amorphous form of InGaZnO4, In atom (neighbours O at 2.13, 2.13, 2.21, 2.21 and 2.26 Å; nearest metal Zn at 3.11 Å; 4.39 Å from the defect) at an O vacancy holding two H (charge +1; as H2; the missing O was bonded to 2 In and 1 Ga; nearest metals In at 2.1 Å, Ga at 2.3 Å, In at 3.0 Å, Ga at 3.7 Å and Ga at 3.8 Å) by HSE06 on r²SCAN geometries (remark: not checked against measurements; a learned potential made the glass; it may ionize in a larger cell; this method's Ga and In couplings were 30 to 70% too small in two measured radicals; the isotropic part lacks core polarization; this form is never the stable one in HSE06) → isotropic hyperfine constant A_iso of ¹¹⁵In 69.0 MHz, ¹¹⁵In HFCC (smallest-magnitude principal component) 68.0 MHz, ¹¹⁵In HFCC (intermediate-magnitude principal component) 68.0 MHz, A_max(¹¹⁵In) (hyperfine principal value of largest magnitude) 69.0 MHz
a-In-Zn-O (cation ratio In:Zn = 5:1), In atom (neighbours O at 2.10, 2.15, 2.16, 2.26 and 2.50 Å; H at 2.10 Å; nearest metal Zn at 3.22 Å; 2.1 Å from the defect) at an O vacancy holding two H (charge +1; as two H on metals; the missing O was bonded to 4 In and 1 Zn; nearest metals Zn at 1.9 Å, In at 2.4 Å, In at 2.6 Å, In at 2.8 Å and In at 2.8 Å) by LAK on r²SCAN geometries (remark: a learned potential made the glass; the structure isn't a minimum in HSE06; the isotropic part lacks core polarization; this form is never the stable one in HSE06) → isotropic hyperfine constant A_iso of ¹¹⁵In -134 MHz, ¹¹⁵In HFCC (smallest-magnitude principal component) -104 MHz, ¹¹⁵In HFCC (intermediate-magnitude principal component) -146 MHz, A_max(¹¹⁵In) (hyperfine principal value of largest magnitude) -153 MHz
a-InGaZnO (In:Ga:Zn = 3:1:2), In atom (neighbours O at 2.04, 2.13, 2.16, 2.26, 2.33 and 2.37 Å; nearest metal Zn at 3.03 Å; 3.87 Å from the defect) at interstitial H (charge 0; as H on metal; nearest metals Zn at 1.7 Å, Zn at 1.8 Å, Zn at 3.0 Å, In at 3.6 Å and In at 3.7 Å) by r²SCAN (remark: a learned potential made the glass; the structure isn't a minimum in HSE06; this method's Ga and In couplings were 30 to 70% too small in two measured radicals; the isotropic part lacks core polarization; this form is never the stable one in HSE06) → isotropic hyperfine constant A_iso of ¹¹⁵In -56.0 MHz, ¹¹⁵In HFCC (smallest-magnitude principal component) -55.4 MHz, ¹¹⁵In HFCC (intermediate-magnitude principal component) -55.9 MHz, A_max(¹¹⁵In) (hyperfine principal value of largest magnitude) -56.6 MHz
a-In-Zn-O (cation ratio In:Zn = 1:3), In atom (neighbours O at 2.12, 2.19, 2.20, 2.20, 2.24 and 2.33 Å; nearest metal Zn at 2.96 Å; 4.71 Å from the defect) at an O vacancy holding two H (charge +1; as two H on metals; the missing O was bonded to 4 Zn; nearest metals Zn at 1.7 Å, Zn at 2.0 Å, Zn at 2.5 Å, Zn at 3.2 Å and Zn at 3.5 Å) by r²SCAN (remark: a learned potential made the glass; the structure isn't a minimum in HSE06; this method's Ga and In couplings were 30 to 70% too small in two measured radicals; the isotropic part lacks core polarization; this form is never the stable one in HSE06) → isotropic hyperfine constant A_iso of ¹¹⁵In -32.1 MHz, ¹¹⁵In HFCC (smallest-magnitude principal component) -30.9 MHz, ¹¹⁵In HFCC (intermediate-magnitude principal component) -32.4 MHz, A_max(¹¹⁵In) (hyperfine principal value of largest magnitude) -32.9 MHz
amorphous In-Ga-Zn oxide (In:Ga:Zn = 1:2:1), In atom (neighbours O at 2.04, 2.11, 2.15, 2.15 and 2.17 Å; nearest metal Zn at 3.12 Å; 2.61 Å from the defect) at an O vacancy (charge +1; the missing O was bonded to 3 In and 1 Ga; nearest metals In at 2.4 Å, In at 2.4 Å, In at 2.6 Å, Ga at 2.9 Å and Zn at 3.1 Å) by r²SCAN (remark: not checked against measurements; a learned potential made the glass; it may ionize in a larger cell; this method's Ga and In couplings were 30 to 70% too small in two measured radicals; the isotropic part lacks core polarization; this form is never the stable one in HSE06) → isotropic hyperfine constant A_iso of ¹¹⁵In 117 MHz, ¹¹⁵In HFCC (smallest-magnitude principal component) 115 MHz, ¹¹⁵In HFCC (intermediate-magnitude principal component) 117 MHz, A_max(¹¹⁵In) (hyperfine principal value of largest magnitude) 118 MHz
amorphous In-Ga oxide (In:Ga = 2:1), In atom (neighbours O at 2.09, 2.10, 2.12, 2.16 and 2.24 Å; nearest metal In at 3.16 Å; 5.02 Å from the defect) at an O vacancy holding one H (charge 0; as H on metal; the missing O was bonded to 2 In and 1 Ga; nearest metals In at 1.9 Å, In at 2.0 Å, Ga at 2.7 Å, In at 3.4 Å and In at 3.6 Å) by r²SCAN (remark: not checked against measurements; a learned potential made the glass; it may ionize in a larger cell; this method's Ga and In couplings were 30 to 70% too small in two measured radicals; the isotropic part lacks core polarization; this form is never the stable one in HSE06) → isotropic hyperfine constant A_iso of ¹¹⁵In 128 MHz, ¹¹⁵In HFCC (smallest-magnitude principal component) 124 MHz, ¹¹⁵In HFCC (intermediate-magnitude principal component) 125 MHz, A_max(¹¹⁵In) (hyperfine principal value of largest magnitude) 135 MHz
amorphous In-Zn oxide (In:Zn = 2:1), In atom (neighbours O at 2.06, 2.09, 2.15, 2.15 and 2.30 Å; nearest metal In at 3.38 Å; 4.75 Å from the defect) at an O vacancy (charge +1; the missing O was bonded to 3 In; nearest metals In at 1.5 Å, In at 1.9 Å, In at 3.4 Å, Zn at 3.5 Å and In at 3.5 Å) by LAK on r²SCAN geometries (remark: not checked against measurements; a learned potential made the glass; it may ionize in a larger cell; the isotropic part lacks core polarization; this form is never the stable one in HSE06) → isotropic hyperfine constant A_iso of ¹¹⁵In 137 MHz, ¹¹⁵In HFCC (smallest-magnitude principal component) 134 MHz, ¹¹⁵In HFCC (intermediate-magnitude principal component) 134 MHz, A_max(¹¹⁵In) (hyperfine principal value of largest magnitude) 143 MHz
a-InGaZnO (In:Ga:Zn = 4:2:3), In atom (neighbours O at 2.08, 2.15, 2.16, 2.22 and 2.25 Å; nearest metal In at 3.00 Å; 2.14 Å from the defect) at an O vacancy (charge +1; the missing O was bonded to 3 In; nearest metals In at 2.1 Å, In at 2.1 Å, In at 2.5 Å, Zn at 2.9 Å and In at 3.3 Å) by r²SCAN (remark: not checked against measurements; a learned potential made the glass; it may ionize in a larger cell; this method's Ga and In couplings were 30 to 70% too small in two measured radicals; the isotropic part lacks core polarization; this form is never the stable one in HSE06) → isotropic hyperfine constant A_iso of ¹¹⁵In 1003 MHz, ¹¹⁵In HFCC (smallest-magnitude principal component) 963 MHz, ¹¹⁵In HFCC (intermediate-magnitude principal component) 967 MHz, A_max(¹¹⁵In) (hyperfine principal value of largest magnitude) 1078 MHz
amorphous In-Zn oxide (In:Zn = 1:2), In atom (neighbours O at 2.06, 2.07, 2.08 and 2.09 Å; H at 1.96 Å; nearest metal Zn at 2.85 Å; 1.96 Å from the defect) at interstitial H (charge 0; as H on metal; nearest metals Zn at 1.7 Å, In at 2.0 Å, Zn at 2.3 Å, In at 2.8 Å and In at 2.9 Å) by r²SCAN (remark: a learned potential made the glass; the structure isn't a minimum in HSE06; this method's Ga and In couplings were 30 to 70% too small in two measured radicals; the isotropic part lacks core polarization; this form is never the stable one in HSE06) → isotropic hyperfine constant A_iso of ¹¹⁵In -207 MHz, ¹¹⁵In HFCC (smallest-magnitude principal component) -177 MHz, ¹¹⁵In HFCC (intermediate-magnitude principal component) -215 MHz, A_max(¹¹⁵In) (hyperfine principal value of largest magnitude) -229 MHz
a-InGaZnO (In:Ga:Zn = 1:1:2), In atom (neighbours O at 2.06, 2.07, 2.10, 2.15 and 2.16 Å; nearest metal Zn at 3.00 Å; 4.77 Å from the defect) at an O vacancy (charge +1; the missing O was bonded to 1 In and 2 Ga; nearest metals Ga at 1.8 Å, In at 2.3 Å, Ga at 3.0 Å, Zn at 3.1 Å and Ga at 3.4 Å) by HSE06 on r²SCAN geometries (remark: not checked against measurements; a learned potential made the glass; it may ionize in a larger cell; this method's Ga and In couplings were 30 to 70% too small in two measured radicals; the isotropic part lacks core polarization; this form is never the stable one in HSE06) → isotropic hyperfine constant A_iso of ¹¹⁵In 354 MHz, ¹¹⁵In HFCC (smallest-magnitude principal component) 346 MHz, ¹¹⁵In HFCC (intermediate-magnitude principal component) 347 MHz, A_max(¹¹⁵In) (hyperfine principal value of largest magnitude) 370 MHz
a-In-Ga-O (cation ratio In:Ga = 1:2), In atom (neighbours O at 2.05, 2.05, 2.07 and 2.16 Å; nearest metal Ga at 3.15 Å; 2.72 Å from the defect) at an O vacancy (charge +1; the missing O was bonded to 2 In and 1 Ga; nearest metals Ga at 1.9 Å, In at 2.7 Å, Ga at 3.0 Å, Ga at 3.2 Å and In at 3.2 Å) by HSE06 on r²SCAN geometries (remark: not checked against measurements; a learned potential made the glass; it may ionize in a larger cell; this method's Ga and In couplings were 30 to 70% too small in two measured radicals; the isotropic part lacks core polarization; this form is never the stable one in HSE06) → isotropic hyperfine constant A_iso of ¹¹⁵In 46.9 MHz, ¹¹⁵In HFCC (smallest-magnitude principal component) 45.8 MHz, ¹¹⁵In HFCC (intermediate-magnitude principal component) 45.9 MHz, A_max(¹¹⁵In) (hyperfine principal value of largest magnitude) 49.0 MHz
a-InGaZnO (In:Ga:Zn = 1:3:2), In atom (neighbours O at 2.13, 2.17, 2.28, 2.29 and 2.30 Å; nearest metal Ga at 3.08 Å; 1.85 Å from the defect) with the most spin in its sphere at an O vacancy (charge +1; the missing O was bonded to 2 In and 2 Zn; nearest metals In at 1.9 Å, In at 2.3 Å, Zn at 2.3 Å, Zn at 2.4 Å and Zn at 3.4 Å) by LAK on r²SCAN geometries (remark: not checked against measurements; a learned potential made the glass; the isotropic part lacks core polarization; this form is never the stable one in HSE06) → isotropic hyperfine constant A_iso of ¹¹⁵In 3663 MHz, ¹¹⁵In HFCC (smallest-magnitude principal component) 3598 MHz, ¹¹⁵In HFCC (intermediate-magnitude principal component) 3600 MHz, A_max(¹¹⁵In) (hyperfine principal value of largest magnitude) 3792 MHz
a-In-Ga-O (cation ratio In:Ga = 1:1), In atom (neighbours O at 2.09, 2.10, 2.11, 2.13, 2.23 and 2.31 Å; nearest metal Ga at 2.99 Å; 2.71 Å from the defect) at interstitial H (charge 0; as H on metal; nearest metals Ga at 1.9 Å, Ga at 2.5 Å, In at 2.7 Å, Ga at 2.7 Å and In at 2.7 Å) by HSE06 on r²SCAN geometries (remark: a learned potential made the glass; this method's Ga and In couplings were 30 to 70% too small in two measured radicals; the isotropic part lacks core polarization; this form is never the stable one in HSE06) → isotropic hyperfine constant A_iso of ¹¹⁵In -58.2 MHz, ¹¹⁵In HFCC (smallest-magnitude principal component) -56.5 MHz, ¹¹⁵In HFCC (intermediate-magnitude principal component) -57.2 MHz, A_max(¹¹⁵In) (hyperfine principal value of largest magnitude) -61.0 MHz
a-InGaZnO (In:Ga:Zn = 2:3:1), In atom (neighbours O at 2.09, 2.13, 2.14, 2.15 and 2.30 Å; nearest metal Ga at 3.18 Å; 4.09 Å from the defect) at an O vacancy (charge +1; the missing O was bonded to 1 In and 2 Ga; nearest metals Ga at 1.7 Å, In at 2.1 Å, Ga at 2.6 Å, Ga at 2.6 Å and Ga at 3.4 Å) by r²SCAN (remark: not checked against measurements; a learned potential made the glass; this method's Ga and In couplings were 30 to 70% too small in two measured radicals; the isotropic part lacks core polarization; this form is never the stable one in HSE06) → isotropic hyperfine constant A_iso of ¹¹⁵In 35.8 MHz, ¹¹⁵In HFCC (smallest-magnitude principal component) 35.4 MHz, ¹¹⁵In HFCC (intermediate-magnitude principal component) 35.5 MHz, A_max(¹¹⁵In) (hyperfine principal value of largest magnitude) 36.6 MHz
amorphous In2O3, In atom (neighbours O at 2.04, 2.09 and 2.19 Å; nearest metal In at 3.19 Å; 2.46 Å from the defect) with the most spin in its sphere at an O vacancy holding one H (charge 0; as H on metal; the missing O was bonded to 3 In; nearest metals In at 2.1 Å, In at 2.5 Å, In at 2.5 Å, In at 3.3 Å and In at 3.6 Å) by LAK on r²SCAN geometries (remark: not checked against measurements; a learned potential made the glass; it may ionize in a larger cell; the isotropic part lacks core polarization; this form is never the stable one in HSE06) → isotropic hyperfine constant A_iso of ¹¹⁵In 5388 MHz, ¹¹⁵In HFCC (smallest-magnitude principal component) 5280 MHz, ¹¹⁵In HFCC (intermediate-magnitude principal component) 5286 MHz, A_max(¹¹⁵In) (hyperfine principal value of largest magnitude) 5599 MHz
a-InGaZnO (In:Ga:Zn = 2:1:1), In atom (neighbours O at 2.04, 2.12, 2.18, 2.27 and 2.27 Å; nearest metal Ga at 3.03 Å; 2.42 Å from the defect) at an O vacancy (charge +1; the missing O was bonded to 2 In and 1 Ga; nearest metals Ga at 1.8 Å, In at 2.1 Å, In at 2.4 Å, In at 2.8 Å and Ga at 3.4 Å) by LAK on r²SCAN geometries (remark: not checked against measurements; a learned potential made the glass; the isotropic part lacks core polarization; this form is never the stable one in HSE06) → isotropic hyperfine constant A_iso of ¹¹⁵In 51.3 MHz, ¹¹⁵In HFCC (smallest-magnitude principal component) 47.3 MHz, ¹¹⁵In HFCC (intermediate-magnitude principal component) 48.6 MHz, A_max(¹¹⁵In) (hyperfine principal value of largest magnitude) 58.1 MHz
a-InGaZnO (In:Ga:Zn = 2:1:3), In atom (neighbours O at 2.07, 2.09, 2.16 and 2.51 Å; nearest metal Ga at 2.96 Å; 2.2 Å from the defect) at an O vacancy holding one H (charge 0; as H on metal; the missing O was bonded to 2 In, 1 Ga and 1 Zn; nearest metals Zn at 2.1 Å, In at 2.2 Å, In at 2.2 Å, Ga at 2.2 Å and Zn at 3.4 Å) by HSE06 on r²SCAN geometries (remark: not checked against measurements; a learned potential made the glass; this method's Ga and In couplings were 30 to 70% too small in two measured radicals; the isotropic part lacks core polarization; this form is never the stable one in HSE06) → isotropic hyperfine constant A_iso of ¹¹⁵In 1417 MHz, ¹¹⁵In HFCC (smallest-magnitude principal component) 1336 MHz, ¹¹⁵In HFCC (intermediate-magnitude principal component) 1344 MHz, A_max(¹¹⁵In) (hyperfine principal value of largest magnitude) 1571 MHz
a-InGaZnO (In:Ga:Zn = 3:1:1), In atom (neighbours O at 2.04, 2.11, 2.12, 2.13 and 2.46 Å; nearest metal In at 3.33 Å; 2.45 Å from the defect) at an O vacancy (charge +1; the missing O was bonded to 2 In, 1 Ga and 1 Zn; nearest metals Ga at 1.9 Å, In at 2.4 Å, In at 2.5 Å, Zn at 2.5 Å and In at 3.6 Å) by LAK on r²SCAN geometries (remark: not checked against measurements; a learned potential made the glass; it may ionize in a larger cell; the isotropic part lacks core polarization; this form is never the stable one in HSE06) → isotropic hyperfine constant A_iso of ¹¹⁵In 150 MHz, ¹¹⁵In HFCC (smallest-magnitude principal component) 148 MHz, ¹¹⁵In HFCC (intermediate-magnitude principal component) 149 MHz, A_max(¹¹⁵In) (hyperfine principal value of largest magnitude) 154 MHz
a-InGaZnO (In:Ga:Zn = 4:1:1), In atom (neighbours O at 2.12, 2.19, 2.20, 2.28, 2.30 and 2.31 Å; nearest metal Ga at 3.13 Å; 3.01 Å from the defect) at interstitial H (charge 0; as H on metal; nearest metals In at 2.2 Å, In at 2.6 Å, Ga at 2.6 Å, In at 2.7 Å and In at 3.0 Å) by HSE06 on r²SCAN geometries (remark: a learned potential made the glass; the structure isn't a minimum in HSE06; this method's Ga and In couplings were 30 to 70% too small in two measured radicals; the isotropic part lacks core polarization; this form is never the stable one in HSE06) → isotropic hyperfine constant A_iso of ¹¹⁵In -30.6 MHz, ¹¹⁵In HFCC (smallest-magnitude principal component) -30.3 MHz, ¹¹⁵In HFCC (intermediate-magnitude principal component) -30.7 MHz, A_max(¹¹⁵In) (hyperfine principal value of largest magnitude) -30.8 MHz
a-In-Ga-O (cation ratio In:Ga = 1:5), In atom (neighbours O at 2.05, 2.06, 2.11, 2.19 and 2.27 Å; nearest metal Ga at 3.24 Å; 4.85 Å from the defect) at an O vacancy holding two H (charge +1; as H2; the missing O was bonded to 1 In and 2 Ga; nearest metals Ga at 1.9 Å, Ga at 2.2 Å, In at 2.4 Å, Ga at 3.3 Å and Ga at 3.6 Å) by HSE06 on r²SCAN geometries (remark: not checked against measurements; a learned potential made the glass; this method's Ga and In couplings were 30 to 70% too small in two measured radicals; the isotropic part lacks core polarization; this form is never the stable one in HSE06) → isotropic hyperfine constant A_iso of ¹¹⁵In 132 MHz, ¹¹⁵In HFCC (smallest-magnitude principal component) 130 MHz, ¹¹⁵In HFCC (intermediate-magnitude principal component) 130 MHz, A_max(¹¹⁵In) (hyperfine principal value of largest magnitude) 136 MHz
a-InGaZnO (In:Ga:Zn = 2:1:2), In atom (neighbours O at 2.13, 2.19, 2.22, 2.22, 2.39 and 2.53 Å; nearest metal Zn at 2.92 Å; 4.74 Å from the defect) at interstitial H (charge 0; as H on metal; nearest metals Zn at 1.7 Å, Ga at 2.0 Å, In at 2.9 Å, In at 3.0 Å and Ga at 3.2 Å) by r²SCAN (remark: a learned potential made the glass; the structure isn't a minimum in HSE06; this method's Ga and In couplings were 30 to 70% too small in two measured radicals; the isotropic part lacks core polarization; this form is never the stable one in HSE06) → isotropic hyperfine constant A_iso of ¹¹⁵In -38.1 MHz, ¹¹⁵In HFCC (smallest-magnitude principal component) -34.2 MHz, ¹¹⁵In HFCC (intermediate-magnitude principal component) -40.0 MHz, A_max(¹¹⁵In) (hyperfine principal value of largest magnitude) -40.2 MHz
a-InGaZnO (In:Ga:Zn = 10:1:1), In atom (neighbours O at 2.08, 2.09, 2.14, 2.26 and 2.28 Å; nearest metal In at 3.20 Å; 2.19 Å from the defect) at an O vacancy (charge +1; the missing O was bonded to 4 In; nearest metals In at 2.2 Å, In at 2.2 Å, In at 2.3 Å, In at 2.3 Å and In at 3.4 Å) by LAK on r²SCAN geometries (remark: not checked against measurements; a learned potential made the glass; it may ionize in a larger cell; the isotropic part lacks core polarization; this form is never the stable one in HSE06) → isotropic hyperfine constant A_iso of ¹¹⁵In 354 MHz, ¹¹⁵In HFCC (smallest-magnitude principal component) 334 MHz, ¹¹⁵In HFCC (intermediate-magnitude principal component) 335 MHz, A_max(¹¹⁵In) (hyperfine principal value of largest magnitude) 394 MHz
a-InGaZnO (In:Ga:Zn = 1:3:6), In atom (neighbours O at 2.09, 2.19, 2.21, 2.26, 2.32 and 2.34 Å; nearest metal Zn at 3.00 Å; 5.55 Å from the defect) at an O vacancy (charge +1; the missing O was bonded to 1 In, 1 Ga and 1 Zn; nearest metals In at 2.1 Å, Ga at 2.2 Å, Zn at 2.4 Å, Zn at 3.2 Å and Ga at 3.2 Å) by LAK on r²SCAN geometries (remark: not checked against measurements; a learned potential made the glass; it may ionize in a larger cell; the isotropic part lacks core polarization; this form is never the stable one in HSE06) → isotropic hyperfine constant A_iso of ¹¹⁵In 179 MHz, ¹¹⁵In HFCC (smallest-magnitude principal component) 175 MHz, ¹¹⁵In HFCC (intermediate-magnitude principal component) 175 MHz, A_max(¹¹⁵In) (hyperfine principal value of largest magnitude) 188 MHz
a-In-Zn-O (cation ratio In:Zn = 1:5), In atom (neighbours O at 2.12, 2.13, 2.13, 2.17 and 2.21 Å; nearest metal In at 3.07 Å; 3.92 Å from the defect) at an O vacancy (charge +1; the missing O was bonded to 1 In and 3 Zn; nearest metals Zn at 1.7 Å, Zn at 2.3 Å, Zn at 2.4 Å, In at 2.6 Å and Zn at 3.3 Å) by HSE06 on r²SCAN geometries (remark: not checked against measurements; a learned potential made the glass; this method's Ga and In couplings were 30 to 70% too small in two measured radicals; the isotropic part lacks core polarization; this form is never the stable one in HSE06) → isotropic hyperfine constant A_iso of ¹¹⁵In 37.2 MHz, ¹¹⁵In HFCC (smallest-magnitude principal component) 34.4 MHz, ¹¹⁵In HFCC (intermediate-magnitude principal component) 35.0 MHz, A_max(¹¹⁵In) (hyperfine principal value of largest magnitude) 42.2 MHz
a-In-Ga-O (cation ratio In:Ga = 3:1), In atom (neighbours O at 2.01, 2.07, 2.09 and 2.10 Å; nearest metal Ga at 3.23 Å; 4.42 Å from the defect) at an O vacancy (charge +1; the missing O was bonded to 3 In and 1 Ga; nearest metals Ga at 1.7 Å, In at 1.9 Å, In at 2.4 Å, In at 3.2 Å and Ga at 3.4 Å) by LAK on r²SCAN geometries (remark: not checked against measurements; a learned potential made the glass; it may ionize in a larger cell; the isotropic part lacks core polarization; this form is never the stable one in HSE06) → isotropic hyperfine constant A_iso of ¹¹⁵In 157 MHz, ¹¹⁵In HFCC (smallest-magnitude principal component) 152 MHz, ¹¹⁵In HFCC (intermediate-magnitude principal component) 153 MHz, A_max(¹¹⁵In) (hyperfine principal value of largest magnitude) 168 MHz
a-InGaZnO (In:Ga:Zn = 1:4:1), In atom (neighbours O at 2.11, 2.12 and 2.16 Å; nearest metal Ga at 3.35 Å; 1.6 Å from the defect) with the most spin in its sphere at an O vacancy (charge +1; the missing O was bonded to 1 In and 2 Ga; nearest metals In at 1.6 Å, Ga at 2.6 Å, Ga at 3.1 Å, Zn at 3.3 Å and Ga at 3.4 Å) by LAK on r²SCAN geometries (remark: not checked against measurements; a learned potential made the glass; the isotropic part lacks core polarization; this form is never the stable one in HSE06) → isotropic hyperfine constant A_iso of ¹¹⁵In 6956 MHz, ¹¹⁵In HFCC (smallest-magnitude principal component) 6858 MHz, ¹¹⁵In HFCC (intermediate-magnitude principal component) 6860 MHz, A_max(¹¹⁵In) (hyperfine principal value of largest magnitude) 7148 MHz
amorphous In-Ga-Zn oxide (In:Ga:Zn = 5:1:6), In atom (neighbours O at 2.02, 2.06, 2.14, 2.17 and 2.19 Å; nearest metal Ga at 3.07 Å; 2.64 Å from the defect) at an O vacancy (charge +1; the missing O was bonded to 1 In, 1 Ga and 2 Zn; nearest metals Ga at 1.7 Å, Zn at 1.8 Å, Zn at 2.0 Å, In at 2.6 Å and Zn at 3.3 Å) by LAK on r²SCAN geometries (remark: not checked against measurements; a learned potential made the glass; the isotropic part lacks core polarization; this form is never the stable one in HSE06) → isotropic hyperfine constant A_iso of ¹¹⁵In -57.8 MHz, ¹¹⁵In HFCC (smallest-magnitude principal component) -52.1 MHz, ¹¹⁵In HFCC (intermediate-magnitude principal component) -59.5 MHz, A_max(¹¹⁵In) (hyperfine principal value of largest magnitude) -61.9 MHz
amorphous In-Zn oxide (In:Zn = 1:1), In atom (neighbours O at 2.05, 2.14, 2.17, 2.23 and 2.42 Å; H at 2.12 Å; nearest metal Zn at 3.03 Å; 2.12 Å from the defect) at an O vacancy holding two H (charge +1; as two H on metals; the missing O was bonded to 2 In and 1 Zn; nearest metals Zn at 1.8 Å, In at 2.1 Å, In at 2.2 Å, In at 3.2 Å and In at 3.4 Å) by LAK on r²SCAN geometries (remark: a learned potential made the glass; the structure isn't a minimum in HSE06; the isotropic part lacks core polarization; this form is never the stable one in HSE06) → isotropic hyperfine constant A_iso of ¹¹⁵In -52.1 MHz, ¹¹⁵In HFCC (smallest-magnitude principal component) -49.5 MHz, ¹¹⁵In HFCC (intermediate-magnitude principal component) -52.2 MHz, A_max(¹¹⁵In) (hyperfine principal value of largest magnitude) -54.5 MHz